Calculated properties

According to r2SCAN+rVV10, a free-standing (110) film of 4 cation layers cut from rutile (P42/mnm) SnO2 (2×1 cell, with 1 × (3 O replaced by 2 N) on each face per 43 Å² cell) (remark: not checked against measurements) has an avg. bond length of surface N (CN = 3) of 2.05 angstrom, a mean Bader charge of 3-coordinate nitrogen at the surface of -1.48 e, an avg. bond length of surface O (CN = 2) of 1.99 angstrom, a mean Bader charge of 2-coordinate oxygen at the surface of -1.20 e, an avg. bond length of surface O (CN = 3) of 2.11 angstrom and a mean Bader charge of 3-coordinate oxygen at the surface of -1.29 e.